Simulation summary

SrCa3TeS3 in Amm2, #38 / r2SCAN (remark: doubtful) / m_e*: 0.40 m_0